Simulation summary

Compound	Case	Method	Remark	Result
ErPt2 in contact with AlN(0001)	-	r²SCAN with HSE06 band edges	this method failed its lab check; 4f levels left out	n-type Schottky barrier 2.93 eV; p-type Schottky barrier 2.68 eV
crystalline NbVC2 on amorphous ZrO2 with 7 O/nm² between them	-	r²SCAN with HSE06 band edges	a learned potential made the glass; doubtful	p-type Schottky barrier 3.936 eV
P43212 ZnP2(001)/I-42m Zr3GeO8(001) stack	-	r²SCAN+rVV10	-	W_sep 0.83 J/m²; shortest interfacial contact distance 2.10 Å; interface dipole 0.02 eV
Pnma Co2Si(101)/P4/mmm FePt(100) stack	-	r²SCAN+rVV10	-	shortest interfacial contact distance 2.30 Å; work function difference (Co2Si minus FePt) 1.09 eV
amorphous AlGaO3 on InGaAs2	-	dielectric-dependent PBE0	a learned potential made the glass; this method failed its lab check	calculated insulator band gap 5.827 eV
Hf2Cu on diamond(111)	-	r²SCAN with HSE06 band edges	this method failed its lab check	n-type Schottky barrier 3.93 eV; p-type Schottky barrier 1.37 eV
Fm-3m HoN(100) on R-3 ZnSnF6(11-20)	-	r²SCAN+rVV10 with HSE06 band edges	4f levels left out	valence band offset (HoN relative to ZnSnF6) 5.34 eV; conduction band offset (HoN relative to ZnSnF6) -0.16 eV
Sn_Si substitutional defect at the Si(001)/C49-TiSi2(010) interface	areal density 1.69 × 10¹⁴ cm⁻²	HSE06	an idealized interface; the same calculation in r2SCAN failed its lab check	dopant-induced shift of the electron Schottky barrier 0.12 eV
Fm-3m ZrO2(111)/monolayer ZrS2 stack	-	r²SCAN+rVV10	it rests on a soft mode; an idealized interface; this method failed its lab check	static (relaxed-ion) inverse interfacial capacitance 4.8 m²/F; interface contribution to EOT (relaxed ions) 1.6 Å
largely disordered LaZr/a-ZrO2 gate stack	-	r²SCAN	a learned potential made the glass; this method failed its lab check	WF_eff 3.564 eV
R-3m Ba3P2O8(0001)/P63/mmc MoSe2(0001) stack	-	r²SCAN+rVV10	-	W_sep 0.32 J/m²; shortest interfacial contact distance 3.60 Å; interface dipole -0.47 eV
film of I-42d MgSiAs2(001) on P-4m2 InGaAs2(001) [zincblende (100)], fit 2	-	r²SCAN+rVV10 with dielectric-dependent hybrid r²SCAN band edges	not checked against measurements	valence band offset (MgSiAs2 relative to InGaAs2) -0.53 eV; conduction band offset (MgSiAs2 relative to InGaAs2) 0.86 eV
Cmcm ZrSi(010)/Cmme Pb2OClF(010) stack	-	r²SCAN+rVV10 with HSE06 band edges	this method failed a lab check: a barrier's change between two metals on one substrate	n-type Schottky barrier 0.40 eV; p-type Schottky barrier 2.94 eV
crystalline TiV on amorphous Al2O3	-	r²SCAN	a learned potential made the glass	work function of the separated electrode 4.203 eV; ideal work of separation with unrelaxed surfaces 4.057 J/m²
TiN(001)/Si(001) junction with W replacing Ti at the interface	areal density 1.35 × 10¹⁴ cm⁻²	r²SCAN	an idealized interface; this method failed its lab check	dopant-induced shift of the electron Schottky barrier -0.02 eV
largely disordered Pb/a-Al2O3 gate stack, interfacial oxygen 2 nm⁻²	-	r²SCAN	a learned potential made the glass; this method failed its lab check	WF_eff 4.600 eV
Fm-3m Ag(111)/P212121 GeF2(101) stack	-	r²SCAN+rVV10	-	shortest interfacial contact distance 2.62 Å; interface dipole 0.27 eV
SrGe on 4H-SiC(0001)	-	r²SCAN with HSE06 band edges	this method failed its lab check	n-type Schottky barrier 0.63 eV; p-type Schottky barrier 2.50 eV
a-Sn0.9Zr0.1O2 gate dielectric on AlGaAs2	-	dielectric-dependent PBE0	a learned potential made the glass; this method failed its lab check	calculated insulator band gap 3.485 eV
P42/mnm Ti2N(110)/Cmcm ZrSi2(001) stack	-	r²SCAN+rVV10	-	W_sep 3.82 J/m²; shortest interfacial contact distance 2.41 Å; work function difference (Ti2N minus ZrSi2) -0.95 eV
P63/mmc Sm(0001)/Fm-3m CaS(100) stack	-	r²SCAN+rVV10	this method failed a lab check: work of separation	W_sep 1.00 J/m²
P-4m2 HgCdTe2(112) [zincblende (110)] on P42/nmc ZrO2(100)	-	r²SCAN+rVV10 with HSE06 band edges	-	valence band offset (HgCdTe2 relative to ZrO2) 3.13 eV; conduction band offset (HgCdTe2 relative to ZrO2) -2.13 eV
P-6m2 TaN(10-10)/I4/mmm Bi2O2Te(112) stack	-	r²SCAN+rVV10	this method failed a lab check: work of separation	W_sep 0.48 J/m²
TiNi2Ga in contact with 4H-SiC(000-1)	-	r²SCAN	-	interfacial energy per unit area (γ_int) 1.78 J/m²